At the one-shot HSE06 on r²SCAN+rVV10 orbitals and geometries level, a free-standing Hf0.5Zr0.5O2 slab (parent phase: tetragonal P42/nmc, orientation: (112), cation layers: 8) (indexed using lattice parameters 3.6, 3.6 and 5.2 Å, alternating planes of hafnium and zirconium, uptake of 5 H2O per 37 Å² cell on each face) (remark: not checked against measurements; it may have no barrier to the lower form; only metastable) shows a relative energy ΔE taking the bulk m-phase (P21/c) and isolated H2O at 0 K as zero of -36.0 meV per cation. According to LDA on r²SCAN+rVV10 geometries, a slab model of the orthorhombic Pca21 ZrO2 (101) surface (free-standing, 8 cation layers) (polar axis [001], H2O-covered surfaces (5 H2O/37 Å² each)) (remark: not checked against measurements; includes the effect of the field from its faces' net charge; it may have no barrier to the lower form; only metastable) has a relative energy ΔE taking the bulk m-phase (P21/c) and isolated H2O at 0 K as zero of -336.0 meV per cation. At the PBEsol on r²SCAN+rVV10 geometries level, a free-standing (010) film of 6 cation layers cut from non-polar orthorhombic (Pbcn) HfO2 (indexed on a 4.9 × 5.7 × 5.2 Å cell, with 2 H2O taken up on each face per 25 Å² cell) (remark: not checked against measurements; it may have no barrier to the lower form; only metastable) shows a relative energy ΔE taking the bulk m-phase (P21/c) and isolated H2O at 0 K as zero of 75.1 meV per cation.